formula, space group, system, functional, remark, result, measured
AgCuNiSn, Ama2, "Pd_Cu, 1 in 8", hybrid DFT (HSE06), -, N(E) within ~0.4 eV of EF 0.311 states/eV per atom, -
Mg₄SnSe₅, Imm2, -, vdW-DF2, doubtful: it includes the strain energy of another functional's geometry, E_form -1.17 eV atom⁻¹, -
SiO₂, C2/m, "As_O (site 8 of 8), 1 in 24", hybrid DFT (HSE06), -, calculated maximum bandgap in the neighbourhood of the Fermi energy 2.653 eV; calculated gap between the highest occupied and lowest unoccupied levels 2.653 eV; net μ_spin per cell 1 μ_B; largest on-site spin moment 0.414 μ_B, "undoped SiO2 (amorphous, fused silica): band gap 9.0 eV (298 K)"
AcBr₂I, Cmcm, "(110)-oriented surface, 8.9 Å film", DFT (PBEsol), -, E_vac − E_VBM 5.87 eV, -
Cu₂ZnSiS₃Te, Cm, "(010)-oriented surface, 11.3 Å film", DFT (r2SCAN), -, calculated smallest direct gap 1.799 eV, -
MgAg₂AsS₄, I-4, -, AM05, -, N(E) within ~0.4 eV of EF 0.309 states/eV per atom, -
VSn₂O₆, C2/m, -, DFT (PBEsol), -, isotropic aggregate VP 5.977 km/s; transverse wave speed cT in a polycrystalline solid 3.090 km/s; Debye temperature from elastic wave velocities 452.3 K, -
Al₅P₂As₂Sb, Cm, -, hybrid DFT (HSE06), -, calculated maximum bandgap in the neighbourhood of the Fermi energy 1.471 eV; calculated gap between the highest occupied and lowest unoccupied levels 1.471 eV, -
Rb₂HOCl, P2₁/m, "(010)-oriented surface, 8.8 Å film", TASK, doubtful: the result may have an error that comes from the set-up or the analysis, calculated smallest direct gap 4.906 eV, -
Rb₄TlF₅, I4, "neutral V_Tl, 40-atom cell", WC, -, net μ_spin per cell 1 μ_B; largest on-site spin moment 0.369 μ_B, -
MgMoF₆, R-3, -, rev-vdW-DF2, -, spin polarisation near the Fermi level 100 %; largest on-site spin moment 1.719 μ_B, -
Fr₂RbGaF₆, Fm-3m, -, r2SCAN+D3(BJ)-ATM, -, calculated maximum bandgap in the neighbourhood of the Fermi energy 6.877 eV; calculated gap between the highest occupied and lowest unoccupied levels 6.877 eV, -
GdPd₂O₄, I4₁/a, "neutral Gd_Pd, 28-atom cell, from the pure elements", MACE-MPA-0 (machine-learned potential), -, defect formation enthalpy ΔHf -6.29 eV, -
MoPt₄, I4/m, "(100)-oriented surface, 6.2 Å film", r2SCAN+SOC, -, N(E) within ~0.2 eV of EF 1.022 states/eV per atom, -
Au₅AgZn₄, P4/mmm, "Mg_Zn (8-fold site), 1 in 16", DFT (PBEsol), -, energy of substitution -0.78 eV, -
Hf₂PtSe₄Te₂, Cm, "sheet, 1 layer", HISS, doubtful, E_vac − E_CBM 4.36 eV, -
La₂Si₂O₇, P1, "Cl_O (site 11 of 14), 1 in 28", DFT (r2SCAN), -, lattice parameter a 6.848 Å; b lattice parameter 7.056 Å; c 7.167 Å; mean distance between the dopant and the closest atom 2.074 Å; lattice volume change on a per-atom basis 2.886 %, -
Hf₃ZrN₄O₂, Amm2, -, MACE-MPA-0 (machine-learned potential), -, V/N 17.7 Å^3/atom, -
V₆PtGa, Pm-3, "neutral Vac_Pt, 32-atom cell", DFT (PBEsol), -, N(E) within ~0.4 eV of EF 1.268 states/eV per atom, -
Sc₂AlN₃, -, "(100) film, about 11 Å thick ({211} on the underlying cubic axes), with In for the outermost Sc", DFT-LDA, -, N(E) within ~0.2 eV of EF 0.442 states/eV per atom, -
Cd₂Hg₂S₂SeTe, Amm2, -, rVV10, doubtful: it includes the strain energy of another functional's geometry, "E_mix (ref. Cd₄S₂SeTe and Hg₄S₂SeTe, both Amm2) 2.940 meV per atom", -
Au₄Ag₇Sb, C2/m, "(100)-oriented surface, 13.0 Å film", DFT (r2SCAN), -, surface energy σ 0.98 J/m², -
In₂GaAlTe₄, C2, -, hybrid DFT (HSE06), doubtful: it includes the strain energy of another functional's geometry, E_form -0.36 eV atom⁻¹, -
MgCdZn8Te10, P1, -, DFT (r2SCAN), -, lattice parameter a 4.377 Å; b lattice parameter 7.562 Å; c 18.12 Å, -